SbAsTe$_2$S (space group R3m) was studied in HSE06 with spin-orbit coupling, where its relative weight of the Rashba component in the HSE06 valence-band-edge spin texture equals 100 %.